DFT results

With r2SCAN meta-GGA, we obtain for Sc$_4$Pd$_2$AuZn in R$\bar{3}$m a ρλ along the worst axis of 12.6 ×10⁻¹⁶ Ω m².

Calculations on YCuAg in P2$_1$/c with r2SCAN meta-GGA yield a ρλ along the worst axis of 21.3 ×10⁻¹⁶ Ω m².

Calculations on HT-YbPdSb with r2SCAN meta-GGA yield a ρλ along the worst axis of 26.9 ×10⁻¹⁶ Ω m².

With r2SCAN meta-GGA, we obtain for Ag$_4$BiP$_{10}$ in R3m a ρλ along the worst axis of 96.8 ×10⁻¹⁶ Ω m².